r2SCAN run on a-Sn–In–O (24.9 at.% Sn, 10.2 at.% In and 65 at.% O) (remark: a learned potential made the glass) finished: low-frequency dielectric constant = 15.9
r2SCAN run on a-Al–B–Si–O (19.6 at.% Al, 10.7 at.% B, 8.1 at.% Si and 61.6 at.% O) (remark: a learned potential made the glass) finished: low-frequency dielectric constant = 5.74
r2SCAN run on a-GaGeAsTe (atomic ratio Ga:Ge:As:Te = 5:11:25:59) (remark: a learned potential made the glass) finished: low-frequency dielectric constant = 22.0
r2SCAN run on amorphous Si58Sr35Ba7 oxide (remark: a learned potential made the glass) finished: low-frequency dielectric constant = 7.72
r2SCAN run on a-Al–Zr–Mg–Hf–O (17.2 at.% Al, 9.8 at.% Zr, 8.6 at.% Mg, 3.5 at.% Hf and 60.9 at.% O) (remark: a learned potential made the glass) finished: low-frequency dielectric constant = 14.5
r2SCAN run on a-In–Si–Ga–O (18.9 at.% In, 11 at.% Si, 7.9 at.% Ga and 62.2 at.% O) (remark: a learned potential made the glass) finished: low-frequency dielectric constant = 10.4
r2SCAN run on a-Al–Hf–Si–Sc–O (15.8 at.% Al, 11 at.% Hf, 5.9 at.% Si, 4 at.% Sc and 63.4 at.% O) (remark: a learned potential made the glass) finished: low-frequency dielectric constant = 11.1
r2SCAN run on a-Ti–Nb–Ta–O (15.4 at.% Ti, 10.2 at.% Nb, 5.2 at.% Ta and 69.2 at.% O) (remark: a learned potential made the glass) finished: low-frequency dielectric constant = 26.9
r2SCAN run on a-Hf–Al–Zr–O (20.1 at.% Hf, 7.6 at.% Al, 6.9 at.% Zr and 65.4 at.% O) (remark: a learned potential made the glass) finished: low-frequency dielectric constant = 17.8
r2SCAN run on a-La–Sr–O (24.6 at.% La, 19.3 at.% Sr and 56.1 at.% O) (remark: a learned potential made the glass) finished: low-frequency dielectric constant = 19.3
r2SCAN run on a-Zr–Mg–La–Hf–O (13.4 at.% Zr, 9.9 at.% Mg, 9.2 at.% La, 5.7 at.% Hf and 61.8 at.% O) (remark: a learned potential made the glass) finished: low-frequency dielectric constant = 19.0
r2SCAN run on a-Zr–Y–O (28.8 at.% Zr, 5.5 at.% Y and 65.8 at.% O) (remark: a learned potential made the glass) finished: low-frequency dielectric constant = 22.9